[derived from Berry phases for the Born charges (r²SCAN+U)] CrTi₂O₅ (space group P1̄, no. 2): largest principal Born effective charge of Ti = 5.39 e